- F2HNa3(001) surface [C2/m], d_slab = 12.7 Å: HSE06@PBE E_vac − E_CBM 0.73 eV
- HfMoAs4 (hafnium molybdenum arsenide) [Cm], (010) surface plane, d_slab = 10.1 Å: DFT-PBE work function φ 4.42 eV